Relaxed structures from a DFT study of Rh on Si's site at the perfect 60° dislocation in Si (Fd-3m)

They can include metastable forms and reference structures, such as a clean host or a free molecule. Learned potentials proposed many of the starting structures, and made any amorphous part.

The defect in the dipole's cell (RhSi575, net moment 1 μB), relaxed in r2SCAN:
576
Lattice="18.2425 -18.9558 -1.0481 21.6862 18.9558 0.6063 0 0 15.3992" pbc="T T T"
Si 23.831 -0.39 -0.155
Si 17.633 -2.756 -0.057
Si 25.965 0.464 -0.146
Si 19.809 -16.201 0.004
Si 22.098 -15.402 0.018
Si 15.482 -3.593 0.006
Si 22.113 -3.553 -0.026
Si 24.321 -2.728 -0.002
Si 15.474 -15.433 0.053
Si 15.63 -13.081 0.123
Si 22.268 -13.033 0.067
Si 24.543 -12.269 0.11
Si 17.837 -12.249 0.081
Si 17.888 -9.889 0.101
Si 24.592 -9.873 0.109
Si 20.099 -9.082 0.079
Si 13.501 -6.828 0.138
Si 20.05 -6.718 0.051
Si 26.844 -6.645 0.128
Si 15.643 -5.946 0.083
Si 22.262 -5.919 0.052
Si 11.3 -3.175 0.139
Si 13.541 -9.146 0.164
Si 26.849 -9.073 0.171
Si 29.097 -5.758 0.192
Si 29.1 -3.303 0.15
Si 11.342 -9.876 0.327
Si 31.537 -2.636 0.349
Si 10.894 -0.927 0.329
Si 9.129 -6.138 0.472
Si 38.789 -0.425 0.511
Si 32.211 -0.325 0.456
Si 34.489 0.396 0.517
Si 6.913 -6.774 0.59
Si 9.146 -3.854 0.581
Si 4.99 -2.747 0.749
Si 34.942 2.731 0.709
Si 30.777 3.845 0.836
Si 33.028 6.774 0.856
Si 5.432 -0.411 0.963
Si 7.708 0.31 1.034
Si 1.14 0.41 0.97
Si 30.819 6.133 0.979
Si 8.396 2.62 1.13
Si 28.595 9.879 1.118
Si 29.016 1.039 1.221
Si 10.842 3.29 1.342
Si 10.841 5.743 1.297
Si 26.445 6.829 1.32
Si 13.088 9.059 1.318
Si 26.401 9.144 1.3
Si 24.305 13.062 1.344
Si 17.683 5.913 1.438
Si 24.308 5.942 1.39
Si 13.095 6.633 1.363
Si 19.894 6.709 1.436
Si 19.84 9.072 1.401
Si 15.345 9.859 1.376
Si 22.051 9.876 1.375
Si 22.098 12.235 1.392
Si 15.392 12.253 1.374
Si 17.666 13.019 1.412
Si 24.458 15.415 1.413
Si 15.632 2.727 1.502
Si 28.597 3.319 1.452
Si 17.843 3.548 1.527
Si 17.83 15.388 1.461
Si 20.116 16.187 1.472
Si 22.386 2.769 1.584
Si 24.559 3.601 1.556
Si 13.979 -0.455 1.677
Si 20.559 -0.399 1.745
Si 16.118 0.39 1.671
Si 27.207 -0.265 1.793
Si 22.74 0.423 1.765
Si 18.74 -15.399 1.942
Si 18.765 -3.559 1.884
Si 14.379 -2.806 1.925
Si 20.951 -2.748 1.877
Si 16.498 -16.236 1.966
Si 18.922 -13.038 1.996
Si 21.163 -12.235 1.993
Si 21.218 -9.866 2.004
Si 16.794 -9.094 2.031
Si 23.457 -9.074 2.024
Si 16.74 -6.74 2.009
Si 23.425 -6.691 1.989
Si 18.925 -5.921 1.967
Si 25.66 -5.871 2.03
Si 12.366 -3.904 2.043
Si 25.558 -3.479 1.952
Si 27.801 -2.588 2.01
Si 14.571 -12.258 2.056
Si 14.609 -9.922 2.086
Si 27.973 -9.922 2.113
Si 30.229 -6.621 2.141
Si 12.436 -6.186 2.115
Si 32.519 -5.882 2.246
Si 10.235 -9.158 2.287
Si 32.637 -3.496 2.282
Si 34.984 -2.761 2.346
Si 31.15 0.718 2.269
Si 10.23 -6.859 2.356
Si 35.486 -0.428 2.439
Si 5.865 -5.964 2.542
Si 8.126 -2.951 2.542
Si 37.758 0.381 2.453
Si 5.939 -3.637 2.642
Si 33.955 3.624 2.645
Si 31.762 2.934 2.685
Si 10.846 -0.897 2.775
Si 34.051 5.951 2.756
Si 2.186 -0.4 2.894
Si 4.475 0.405 2.932
Si 29.699 6.848 2.929
Si 8.568 -0.669 2.956
Si 4.946 2.743 2.99
Si 29.695 9.148 3.01
Si 7.295 3.465 3.058
Si 7.417 5.856 3.092
Si 27.585 5.902 3.132
Si 9.707 6.598 3.198
Si 11.963 9.901 3.224
Si 25.315 9.926 3.223
Si 12.152 2.625 3.324
Si 14.289 5.876 3.309
Si 16.524 6.69 3.349
Si 23.202 6.723 3.318
Si 16.484 9.07 3.311
Si 23.141 9.077 3.293
Si 18.724 9.858 3.326
Si 18.775 12.226 3.334
Si 25.348 12.254 3.256
Si 21.015 13.027 3.328
Si 14.402 3.494 3.389
Si 21.017 5.917 3.366
Si 21.189 15.388 3.385
Si 23.434 16.217 3.367
Si 12.691 0.305 3.503
Si 19.011 2.75 3.472
Si 25.862 2.938 3.459
Si 21.199 3.559 3.462
Si 17.229 -0.422 3.637
Si 19.393 0.403 3.636
Rh 28.026 3.706 3.636
Si 23.976 -0.337 3.709
Si 26.163 0.564 3.725
Si 22.13 -3.527 3.821
Si 17.637 -2.766 3.798
Si 24.353 -2.704 3.849
Si 19.809 -16.197 3.854
Si 15.434 -15.43 3.898
Si 22.095 -15.395 3.866
Si 22.266 -13.029 3.916
Si 17.833 -12.249 3.928
Si 17.887 -9.887 3.949
Si 20.101 -9.077 3.927
Si 20.057 -6.708 3.896
Si 15.636 -5.96 3.938
Si 22.273 -5.904 3.899
Si 15.489 -3.603 3.85
Si 11.221 -2.999 3.853
Si 15.62 -13.076 3.962
Si 24.541 -12.266 3.957
Si 24.591 -9.873 3.956
Si 13.528 -9.192 4.042
Si 26.847 -9.075 4.018
Si 13.506 -6.879 4.042
Si 26.839 -6.65 3.975
Si 29.089 -5.763 4.037
Si 29.081 -3.312 3.99
Si 11.318 -9.919 4.179
Si 31.501 -2.642 4.189
Si 32.037 -0.303 4.209
Si 9.135 -6.1 4.309
Si 34.382 0.412 4.326
Si 6.921 -6.762 4.434
Si 9.136 -3.801 4.405
Si 38.799 -0.431 4.362
Si 30.548 3.773 4.525
Si 5.015 -2.748 4.615
Si 34.881 2.742 4.553
Si 32.981 6.724 4.712
Si 1.127 0.416 4.812
Si 30.76 6.061 4.817
Si 5.533 -0.423 4.854
Si 7.878 0.289 4.973
Si 8.431 2.626 4.991
Si 28.601 9.885 4.963
Si 26.462 6.772 5.053
Si 26.416 9.106 5.096
Si 10.858 3.298 5.201
Si 10.848 5.748 5.152
Si 24.311 5.931 5.237
Si 13.099 6.636 5.214
Si 13.089 9.061 5.169
Si 15.346 9.859 5.227
Si 22.053 9.875 5.224
Si 22.1 12.236 5.243
Si 15.393 12.252 5.225
Si 24.311 13.06 5.204
Si 15.621 2.725 5.348
Si 24.518 3.582 5.307
Si 17.679 5.908 5.288
Si 19.893 6.705 5.286
Si 19.84 9.07 5.252
Si 17.666 13.015 5.262
Si 17.833 15.381 5.309
Si 24.474 15.415 5.277
Si 20.116 16.183 5.319
Si 22.353 2.758 5.384
Si 17.839 3.541 5.373
Si 13.847 -0.503 5.498
Si 16.014 0.377 5.503
Si 20.564 -0.407 5.57
Si 22.732 0.415 5.57
Si 28.696 2.725 5.622
Si 18.766 -3.568 5.735
Si 20.95 -2.755 5.725
Si 27.245 -0.338 5.727
Si 16.484 -16.232 5.801
Si 18.732 -15.403 5.787
Si 18.916 -13.042 5.844
Si 21.158 -12.241 5.843
Si 23.415 -6.705 5.839
Si 18.929 -5.928 5.817
Si 12.292 -3.74 5.806
Si 25.54 -3.513 5.807
Si 14.379 -2.812 5.762
Si 14.572 -12.28 5.907
Si 14.617 -9.953 5.944
Si 21.212 -9.872 5.853
Si 16.791 -9.098 5.879
Si 23.452 -9.085 5.872
Si 16.744 -6.742 5.858
Si 12.383 -6.067 5.931
Si 25.649 -5.894 5.88
Si 27.786 -2.655 5.874
Si 27.974 -9.916 5.963
Si 30.228 -6.612 5.991
Si 10.233 -9.153 6.131
Si 32.517 -5.87 6.091
Si 32.638 -3.478 6.123
Si 10.218 -6.849 6.195
Si 34.984 -2.755 6.186
Si 35.451 -0.417 6.244
Si 31.382 0.633 6.243
Si 37.74 0.384 6.28
Si 5.884 -5.961 6.396
Si 8.187 -2.952 6.414
Si 5.983 -3.63 6.505
Si 31.594 2.964 6.501
Si 33.843 3.638 6.469
Si 29.129 0.691 6.627
Si 34.044 5.952 6.608
Si 2.164 -0.395 6.723
Si 4.434 0.417 6.742
Si 4.945 2.748 6.831
Si 29.701 6.829 6.788
Si 8.77 -0.727 6.912
Si 7.295 3.48 6.898
Si 7.416 5.867 6.936
Si 29.697 9.133 6.855
Si 27.502 6.146 7.024
Si 9.707 6.605 7.047
Si 23.15 9.079 7.139
Si 11.963 9.907 7.074
Si 25.342 9.88 7.055
Si 25.371 12.225 7.096
Si 12.156 2.593 7.182
Si 14.399 3.484 7.242
Si 27.54 3.871 7.249
Si 14.285 5.869 7.161
Si 21.026 5.913 7.213
Si 16.52 6.686 7.198
Si 23.211 6.728 7.162
Si 16.482 9.066 7.161
Si 18.72 9.856 7.175
Si 18.771 12.224 7.184
Si 21.01 13.024 7.176
Si 21.181 15.385 7.233
Si 23.418 16.223 7.208
Si 19.018 2.75 7.315
Si 25.532 2.769 7.283
Si 21.209 3.555 7.3
Si 12.755 0.279 7.426
Si 17.227 -0.417 7.451
Si 23.822 -0.411 7.544
Si 19.405 0.402 7.463
Si 17.63 -2.76 7.64
Si 25.962 0.426 7.557
Si 19.809 -16.201 7.699
Si 15.411 -15.431 7.726
Si 22.098 -15.402 7.715
Si 20.045 -6.725 7.749
Si 15.48 -3.597 7.704
Si 22.105 -3.564 7.673
Si 24.313 -2.747 7.698
Si 15.616 -13.083 7.817
Si 22.267 -13.034 7.765
Si 17.827 -12.254 7.777
Si 24.543 -12.271 7.809
Si 17.88 -9.894 7.798
Si 24.591 -9.876 7.808
Si 20.093 -9.088 7.777
Si 13.497 -6.834 7.837
Si 26.841 -6.65 7.828
Si 15.639 -5.951 7.781
Si 22.257 -5.929 7.751
Si 11.299 -3.179 7.838
Si 13.532 -9.154 7.864
Si 26.848 -9.076 7.87
Si 29.095 -5.76 7.895
Si 29.092 -3.306 7.854
Si 11.332 -9.885 8.029
Si 10.894 -0.93 8.027
Si 31.538 -2.633 8.051
Si 9.127 -6.145 8.171
Si 38.786 -0.426 8.206
Si 32.248 -0.328 8.165
Si 34.505 0.399 8.219
Si 6.913 -6.79 8.29
Si 9.144 -3.859 8.28
Si 4.991 -2.748 8.447
Si 34.848 2.749 8.366
Si 30.752 3.829 8.569
Si 33.008 6.764 8.563
Si 5.433 -0.412 8.662
Si 7.708 0.31 8.734
Si 1.137 0.411 8.666
Si 30.794 6.116 8.682
Si 8.399 2.62 8.83
Si 28.597 9.859 8.82
Si 29.049 0.864 9.009
Si 10.845 3.29 9.043
Si 10.842 5.744 8.997
Si 26.44 6.804 9.008
Si 13.088 9.06 9.018
Si 26.4 9.124 8.99
Si 24.308 13.056 9.03
Si 28.635 3.125 9.129
Si 17.683 5.912 9.134
Si 24.296 5.931 9.093
Si 13.096 6.634 9.062
Si 19.895 6.708 9.129
Si 19.842 9.071 9.097
Si 15.345 9.861 9.075
Si 22.054 9.875 9.069
Si 22.099 12.234 9.088
Si 15.39 12.257 9.072
Si 17.665 13.02 9.11
Si 24.46 15.41 9.106
Si 15.633 2.726 9.198
Si 17.844 3.547 9.219
Si 24.453 3.578 9.203
Si 17.83 15.389 9.158
Si 20.116 16.187 9.169
Si 22.306 2.745 9.259
Si 13.979 -0.457 9.374
Si 20.54 -0.414 9.44
Si 16.119 0.389 9.368
Si 27.156 -0.317 9.528
Si 22.716 0.403 9.457
Si 16.474 -16.233 9.635
Si 18.724 -15.4 9.625
Si 18.757 -3.568 9.582
Si 14.379 -2.807 9.623
Si 20.941 -2.762 9.576
Si 18.917 -13.041 9.69
Si 21.158 -12.24 9.689
Si 21.212 -9.873 9.702
Si 16.791 -9.098 9.729
Si 23.452 -9.084 9.722
Si 16.736 -6.744 9.707
Si 23.415 -6.705 9.688
Si 18.92 -5.929 9.666
Si 25.65 -5.891 9.73
Si 12.366 -3.906 9.742
Si 25.538 -3.509 9.656
Si 27.778 -2.625 9.722
Si 14.567 -12.261 9.755
Si 14.607 -9.925 9.785
Si 27.973 -9.922 9.814
Si 30.229 -6.62 9.843
Si 12.435 -6.188 9.815
Si 32.519 -5.88 9.946
Si 10.234 -9.162 9.993
Si 32.639 -3.492 9.984
Si 34.986 -2.759 10.043
Si 31.202 0.693 10.008
Si 10.229 -6.862 10.057
Si 35.497 -0.427 10.142
Si 5.866 -5.965 10.239
Si 8.127 -2.951 10.24
Si 37.762 0.38 10.152
Si 5.94 -3.638 10.339
Si 31.742 2.938 10.433
Si 33.942 3.617 10.354
Si 10.848 -0.896 10.473
Si 34.046 5.946 10.459
Si 2.185 -0.401 10.59
Si 4.473 0.405 10.629
Si 8.568 -0.669 10.654
Si 4.945 2.743 10.687
Si 29.711 6.828 10.659
Si 29.695 9.131 10.72
Si 7.295 3.465 10.756
Si 7.417 5.856 10.791
Si 27.545 6.051 10.925
Si 9.707 6.598 10.898
Si 11.963 9.901 10.925
Si 25.31 9.933 10.909
Si 25.346 12.259 10.946
Si 12.157 2.626 11.024
Si 14.29 5.877 11.008
Si 16.526 6.69 11.047
Si 23.192 6.726 11.016
Si 16.486 9.07 11.009
Si 23.138 9.081 10.989
Si 18.725 9.858 11.023
Si 18.775 12.227 11.031
Si 21.016 13.027 11.024
Si 14.408 3.494 11.09
Si 27.631 3.73 11.127
Si 21.009 5.916 11.064
Si 21.19 15.388 11.082
Si 23.434 16.214 11.061
Si 12.693 0.306 11.202
Si 18.997 2.748 11.173
Si 25.551 2.794 11.15
Si 21.177 3.559 11.164
Si 17.226 -0.422 11.337
Si 19.389 0.401 11.336
Si 23.915 -0.392 11.414
Si 26.077 0.487 11.443
Si 19.799 -16.198 11.541
Si 22.109 -3.555 11.523
Si 17.637 -2.766 11.498
Si 15.457 -15.432 11.587
Si 22.088 -15.395 11.56
Si 22.263 -13.03 11.613
Si 17.834 -12.252 11.626
Si 17.885 -9.891 11.647
Si 20.097 -9.085 11.626
Si 20.048 -6.72 11.596
Si 15.641 -5.955 11.637
Si 22.262 -5.922 11.6
Si 15.49 -3.6 11.55
Si 11.223 -2.997 11.552
Si 24.324 -2.74 11.551
Si 15.624 -13.077 11.659
Si 24.539 -12.268 11.656
Si 24.589 -9.875 11.656
Si 13.542 -9.181 11.744
Si 26.846 -9.077 11.719
Si 13.512 -6.87 11.742
Si 26.838 -6.652 11.677
Si 29.089 -5.765 11.741
Si 29.079 -3.315 11.698
Si 11.336 -9.902 11.885
Si 31.505 -2.645 11.895
Si 32.066 -0.311 11.946
Si 9.137 -6.095 12.01
Si 34.404 0.407 12.037
Si 6.924 -6.755 12.133
Si 9.138 -3.796 12.105
Si 38.801 -0.43 12.062
Si 34.917 2.734 12.244
Si 5.015 -2.747 12.312
Si 30.794 3.79 12.442
Si 33.011 6.745 12.422
Si 1.129 0.414 12.51
Si 30.798 6.088 12.546
Si 5.532 -0.421 12.552
Si 7.878 0.29 12.671
Si 8.43 2.626 12.69
Si 28.6 9.893 12.668
Si 26.419 6.869 12.807
Si 26.392 9.176 12.814
Si 10.859 3.298 12.9
Si 10.848 5.748 12.851
Si 24.296 5.946 12.939
Si 13.1 6.635 12.914
Si 13.091 9.06 12.869
Si 15.347 9.859 12.926
Si 22.052 9.877 12.924
Si 22.099 12.238 12.942
Si 15.395 12.252 12.924
Si 24.309 13.062 12.899
Si 17.679 5.909 12.988
Si 19.891 6.706 12.987
Si 19.84 9.071 12.952
Si 17.668 13.015 12.96
Si 17.835 15.382 13.008
Si 24.473 15.417 12.973
Si 20.117 16.184 13.017
Si 15.626 2.728 13.053
Si 22.306 2.757 13.106
Si 28.719 3.017 13.071
Si 17.845 3.542 13.083
Si 24.449 3.593 13.059
Si 13.849 -0.499 13.199
Si 16.017 0.379 13.205
Si 20.552 -0.411 13.274
Si 22.712 0.414 13.279
Si 18.764 -3.569 13.437
Si 20.946 -2.758 13.427
Si 27.251 -0.302 13.432
Si 16.499 -16.234 13.499
Si 18.741 -15.403 13.484
Si 18.918 -13.042 13.543
Si 21.159 -12.24 13.543
Si 23.417 -6.701 13.54
Si 18.93 -5.928 13.518
Si 12.295 -3.734 13.506
Si 25.545 -3.5 13.508
Si 14.382 -2.808 13.462
Si 14.594 -12.273 13.609
Si 14.628 -9.947 13.645
Si 21.214 -9.871 13.553
Si 16.8 -9.093 13.581
Si 23.453 -9.083 13.573
Si 16.747 -6.739 13.559
Si 12.389 -6.059 13.632
Si 25.653 -5.885 13.582
Si 27.793 -2.627 13.577
Si 27.973 -9.917 13.664
Si 30.23 -6.616 13.691
Si 10.241 -9.14 13.832
Si 32.52 -5.875 13.791
Si 32.641 -3.485 13.825
Si 10.223 -6.838 13.896
Si 34.986 -2.759 13.887
Si 31.351 0.665 13.945
Si 35.461 -0.421 13.955
Si 37.747 0.383 13.985
Si 5.881 -5.953 14.094
Si 8.188 -2.948 14.114
Si 5.983 -3.624 14.203
Si 29.077 0.933 14.165
Si 34.001 3.627 14.215
Si 31.817 2.946 14.298
Si 34.075 5.953 14.312
Si 2.164 -0.395 14.424
Si 4.434 0.416 14.441
Si 4.938 2.749 14.528
Si 29.707 6.854 14.498
Si 8.77 -0.724 14.612
Si 7.291 3.48 14.596
Si 7.414 5.867 14.636
Si 29.703 9.153 14.559
Si 27.493 6.201 14.733
Si 9.706 6.604 14.747
Si 23.145 9.086 14.843
Si 11.963 9.905 14.774
Si 25.328 9.913 14.777
Si 25.363 12.249 14.806
Si 12.156 2.595 14.882
Si 14.399 3.484 14.944
Si 27.578 3.927 14.874
Si 14.286 5.869 14.862
Si 21.021 5.917 14.917
Si 16.521 6.686 14.899
Si 23.202 6.734 14.87
Si 16.483 9.066 14.86
Si 18.721 9.857 14.876
Si 18.772 12.225 14.884
Si 21.011 13.025 14.877
Si 21.181 15.386 14.933
Si 23.419 16.221 14.908
Si 19.027 2.754 15.034
Si 25.573 2.816 14.987
Si 21.22 3.56 15.037
Si 12.756 0.281 15.127
Si 17.229 -0.413 15.155
Si 19.407 0.405 15.172
